Computed values

Q: What does HISS give for a Ge dangling bond with mixed back-bonding (two Si, one Ge) near SiO₂-covered relaxed Si₀.₇₅Ge₀.₂₅(001) (1.4 Å into the Si0.75Ge0.25 from interface 1, total charge 0, reaction: Ge• + H2 → Ge-H + H) (remark: one path at one site in one model; the released atom ends up bonded, not free; an end point may not be fully relaxed; the same calculation in HSE06 missed its lab check)?
A: The ETS − E(DB⁰) − E(H₂, gas) is 1.58 eV, the ΔEFS vs. DB⁰ + H₂(g) is 0.66 eV and the ΔE_rxn (separated reactants → separated products) is 1.39 eV.

Q: What does r2SCAN give for a N3≡Ga• dangling bond near the Si₃N₄/GaN(11̄00) interface (0.7 Å into the GaN from interface 1, total charge 0, reaction: Ga• + H2 → Ga-H + H) (remark: one path at one site in one model; a doubtful saddle; no saddle lies above both ends; not checked against measurements)?
A: The ETS − E(DB⁰) − E(H₂, gas) is 1.65 eV.

Q: What does LC-ωPBE give for Ge dangling bond back-bonded to two Ge and one O near the HfO₂/Ge(001) interface (0.4 Å into the Ge from interface 2, the lower (001) face of Ge against HfO2, total charge 0, reaction: Ge• + H2 → Ge-H + H) (remark: one path at one site in one model; the released atom ends up bonded, not free; not checked against measurements)?
A: The ETS − E(DB⁰) − E(H₂, gas) is 0.85 eV and the ΔE_rxn (separated reactants → separated products) is 1.22 eV.

Q: What does r2SCAN give for a Ge3≡Ge• dangling bond near the GeO₂/Ge(001) interface (1.5 Å into the Ge from interface 2, total charge 0, reaction: Ge• + H2 → Ge-H + H) (remark: one path at one site in one model; the released atom ends up bonded, not free; not checked against measurements)?
A: The ETS − E(DB⁰) − E(H₂, gas) is 1.01 eV and the ΔE_rxn (separated reactants → separated products) is 1.57 eV.

Task: estimate the HSE06 result for an N dangling bond (backed by three Ga) near the interface of Al2O3 on GaN(0001) (1.0 Å into the GaN from interface 2, the N face, (000-1), of GaN against Al2O3, total charge 0, reaction: N• + H2 → N-H + H) (remark: one path at one site in one model; not checked against measurements).
Answer: ETS − E(DB⁰) − E(H₂, gas) 0.56 eV, ΔEFS vs. DB⁰ + H₂(g) 0.01 eV and ΔE_rxn (separated reactants → separated products) -0.28 eV

Q: What does r2SCAN give for a (Ga2Al)≡N• dangling bond near the Si₃N₄/polar Al₀.₂₅Ga₀.₇₅N interfaces (1.0 Å into the Al0.25Ga0.75N from interface 2, the N face, (000-1), of Al0.25Ga0.75N against Si3N4, total charge 0, reaction: N• + H2 → N-H + H) (remark: one path at one site in one model; the bonds that change differ from those named; the released atom ends up bonded, not free; an end point may not be fully relaxed; more than one step, with one saddle converged; not checked against measurements)?
A: The ETS − E(DB⁰) − E(H₂, gas) is 0.82 eV.

Q: What does HSE06 give for an N dangling bond (backed by two Si) near the interface of Si3N4 on Si(001) (4.3 Å into the amorphous Si3N4 from interface 2, total charge 0, reaction: N• + H2 → N-H + H) (remark: one path at one site in one model; not checked against measurements)?
A: The ETS − E(DB⁰) − E(H₂, gas) is 0.55 eV, the ΔEFS vs. DB⁰ + H₂(g) is -0.20 eV and the ΔE_rxn (separated reactants → separated products) is -0.45 eV.

Task: estimate the RPBE result for a Si dangling bond back-bonded to three C atoms near the Al₂O₃/4H-SiC(0001) interface (0.9 Å into the 4H-SiC from interface 1, the Si face, (0001), of 4H-SiC against Al2O3, total charge 0, reaction: Si• + H2 → Si-H + H) (remark: one path at one site in one model; a doubtful saddle; no saddle lies above both ends; the H2 is bound to the site; the same calculation in HSE06 missed its lab check).
Answer: ETS − E(DB⁰) − E(H₂, gas) 1.56 eV

Q: What does r2SCAN+rVV10 give for a three-Ga-backed N dangling-bond trap near SiO₂ on polar-face Al₀.₂₅Ga₀.₇₅N (0.9 Å into the Al0.25Ga0.75N from interface 2, the N face, (000-1), of Al0.25Ga0.75N against SiO2, total charge 0, reaction: N• + H2 → N-H + H) (remark: one path at one site in one model; a route with other bond changes is lower; a higher saddle may be missing; not checked against measurements)?
A: The ETS − E(DB⁰) − E(H₂, gas) is 0.99 eV.

Task: estimate the HSE06 result for a three-Ga-backed N dangling-bond trap near SiO₂ on polar-face GaN (0.9 Å into the GaN from interface 2, the N face, (000-1), of GaN against SiO2, total charge 0, reaction: N• + H2 → N-H + H) (remark: one path at one site in one model; a higher saddle may be missing; not checked against measurements).
Answer: ETS − E(DB⁰) − E(H₂, gas) 1.12 eV

Q: What does r2SCAN+rVV10 give for a Si dangling bond backed by two C and one N near the nitrided SiO2/4H-SiC(11-20) interface (0.6 Å into the 4H-SiC from interface 2, total charge 0, reaction: Si• + H2 → Si-H + H) (remark: one path at one site in one model; a doubtful saddle; no saddle lies above both ends; the same calculation in HSE06 missed its lab check)?
A: The ETS − E(DB⁰) − E(H₂, gas) is 0.74 eV.

Q: What does r2SCAN+rVV10 give for a Si dangling bond (backed by three Si, a centre of the Pb family) near the interface of Si₂N₂O/Si(001) (0.8 Å into the Si from interface 1, total charge 0, reaction: Si• + H2 → Si-H + H) (remark: one path at one site in one model; the released atom ends up bonded, not free; an end point may not be fully relaxed; more than one step, with one saddle converged; the same calculation in HSE06 missed its lab check)?
A: The ETS − E(DB⁰) − E(H₂, gas) is 1.22 eV.

Q: What does r2SCAN give for a Si dangling bond (backed by three Si) near the interface of HfSiO4 on Si(001) (0.5 Å into the Si from interface 2, the lower (001) face of Si against HfSiO4, total charge 0, reaction: Si• + H2 → Si-H + H) (remark: one path at one site in one model; the released atom ends up bonded, not free; an end point may not be fully relaxed; more than one step, with one saddle converged; the same calculation in HSE06 missed its lab check)?
A: The ETS − E(DB⁰) − E(H₂, gas) is 1.11 eV.

Task: estimate the HSE06 result for a near-interface As dangling-bond trap with Al, Ga and In back bonds (one of each) for Al₂O₃ on As-terminated In₀.₅Ga₀.₅As(001) (1.1 Å into the In0.5Ga0.5As from interface 1, the upper As-terminated (001) face of In0.5Ga0.5As against Al2O3, total charge 0, reaction: As• + H2 → As-H + H) (remark: one path at one site in one model; the released atom ends up bonded, not free; more than one step, with one saddle converged; not checked against measurements).
Answer: ETS − E(DB⁰) − E(H₂, gas) 1.16 eV

Q: What does RPBE give for the nitrogen dangling bond backed by one aluminum and two gallium atoms in the vicinity of the Al₂O₃/Al₀.₂₅Ga₀.₇₅N(0001) interface (1.1 Å into the Al0.25Ga0.75N from interface 2, the N face, (000-1), of Al0.25Ga0.75N against Al2O3, total charge 0, reaction: N• + H2 → N-H + H) (remark: one path at one site in one model; a doubtful saddle; no saddle lies above both ends; not checked against measurements)?
A: The ETS − E(DB⁰) − E(H₂, gas) is 1.27 eV.